Simulation summary

When HfPb2Si3N8 (space group Pm) is calculated with GGA-PBEsol (remark: doubtful: it includes the strain energy of another functional's geometry), the energy of mixing from Pb3Si3N8 and Hf3Si3N8 in the P-6 structure is -5.474 meV/atom.